Crystal	Symmetry	System	Theory	Result
CrRb₂O₄	#62	(100) face, Rb-terminated, with 2 O, O, Cr and O beneath	r²SCAN	shift of the outer Rb atoms toward the vacuum, relative to the slab midplane 0.14 angstrom
alpha-V₅As₃	-	(100) face, V-terminated, with As beneath	r²SCAN	shift of the outer V atoms toward the vacuum, relative to the slab midplane -0.34 angstrom
Ti₅ScN₄	#12	(001) face, terminated by a half layer of Ti, with Ti and N beneath	r²SCAN	shift of the outer Ti atoms toward the vacuum, relative to the slab midplane -0.23 angstrom
Ba₂OTe	#129	(101) face, Te-terminated, with Ba beneath	r²SCAN+rVV10	shift of the outer Te atoms toward the vacuum, relative to the slab midplane -0.31 angstrom
Ba(SCN)2	C2/c	(001) surface, ending in N over C	r²SCAN	shift of the outer N atoms toward the vacuum, relative to the slab midplane -0.25 angstrom
K₂PbNiN₆O₁₂	#202	(100) face, terminated by 2 O, with a half layer of K and N beneath	r²SCAN+U	shift of the outer O atoms toward the vacuum, relative to the slab midplane 0.00 angstrom
orthorhombic SrSnO3	Pnma	(001) surface, ending in 2 O over O	r²SCAN	shift of the outer O atoms toward the vacuum, relative to the slab midplane -0.23 angstrom
TaNb3Ru4	P4/mmm	(104) surface, ending in 2 Ru over TaNb3	r²SCAN	shift of the outer Ru atoms toward the vacuum, relative to the slab midplane -0.41 angstrom
CdNa₄P₂	#166	(10-14) face, terminated by Na (out of NaP), with P (out of NaP) and Na beneath	r²SCAN+rVV10	shift of the outer Na atoms toward the vacuum, relative to the slab midplane 0.14 angstrom
NiAs-type SnIr	-	(10-10) face, Sn-terminated, with 2 Ir beneath	r²SCAN	shift of the outer Sn atoms toward the vacuum, relative to the slab midplane -0.30 angstrom
beta-V₂Cu₂O₇	-	(001) face, Cu-terminated, with O beneath	r²SCAN	shift of the outer Cu atoms toward the vacuum, relative to the slab midplane -0.89 angstrom
VNa₃OS₃	#36	(010) face, Na₃S₃-terminated, with VO beneath	r²SCAN	shift of the outer S atoms toward the vacuum, relative to the slab midplane 0.02 angstrom
Ag₃Pt	#221	(111) face, Ag3Pt-terminated, with Ag3Pt beneath	r²SCAN	shift of the outer Pt atoms toward the vacuum, relative to the slab midplane -0.10 angstrom; shift of the outer Ag atoms toward the vacuum, relative to the slab midplane 0.03 angstrom
Cu₂CaO₄	#53	(001) face, terminated by a half layer of O, with Cu beneath	r²SCAN	shift of the outer O atoms toward the vacuum, relative to the slab midplane -0.23 angstrom
AlFe₂O₄ spinel	#227	(111) face, terminated by a half layer of Fe, with Al beneath	r²SCAN	shift of the outer Fe atoms toward the vacuum, relative to the slab midplane -0.30 angstrom
Ba₃Si₆O₁₂N₂	#147	(10-10) face, Si-terminated, with O beneath	r²SCAN	shift of the outer Si atoms toward the vacuum, relative to the slab midplane -0.43 angstrom
AuPt₂IrBa₈	#65	(001) face, terminated by a half layer of Ba₂Au, with Pt beneath	r²SCAN	shift of the outer Au atoms toward the vacuum, relative to the slab midplane -0.15 angstrom; shift of the outer Ba atoms toward the vacuum, relative to the slab midplane -0.28 angstrom
3R-Nb₂CS₂	-	(0001) face, S-terminated, with Nb beneath	r²SCAN+rVV10	shift of the outer S atoms toward the vacuum, relative to the slab midplane 0.03 angstrom
Rh₄HfMg₃	#123	(101) face, terminated by a half layer of Mg, with 2 Rh beneath	r²SCAN	shift of the outer Mg atoms toward the vacuum, relative to the slab midplane -0.01 angstrom
La₆As₅Se	#12	(131) face, La₆As₅Se-terminated, with La₆As₅Se beneath	r²SCAN+rVV10	shift of the outer La atoms toward the vacuum, relative to the slab midplane -0.10 angstrom; shift of the outer As atoms toward the vacuum, relative to the slab midplane 0.00 angstrom; shift of the outer Se atoms toward the vacuum, relative to the slab midplane 0.04 angstrom
alpha-AlF₃	-	(10-10) face, F-terminated, with AlF beneath	r²SCAN	shift of the outer F atoms toward the vacuum, relative to the slab midplane 0.88 angstrom
ZnSrF₄	#88	(001) face, terminated by 2 F, with SrZn beneath	r²SCAN	shift of the outer F atoms toward the vacuum, relative to the slab midplane -0.08 angstrom
MgBa₂C₆O₆N₆	#148	(0001) face, Ba-terminated, with C₃O₃N₃ beneath	r²SCAN	shift of the outer Ba atoms toward the vacuum, relative to the slab midplane -0.42 angstrom
body-centered cubic Ba	-	(211) face, terminated by a half layer of Ba, with Ba beneath	r²SCAN	shift of the outer Ba atoms toward the vacuum, relative to the slab midplane -0.17 angstrom